* 2nd TS of Si-O scission in SiO2 wet etching (etchant HF, water solvent, cluster model SiF3-OSiH3), 1 further explicit water, etchant at 1 mol/L, associative path; at this point: H transfer: B3LYP-D4/C-PCM Si-O bond distance (bond to the leaving group) 1.706 angstrom, absolute value of the imaginary frequency 263 cm⁻¹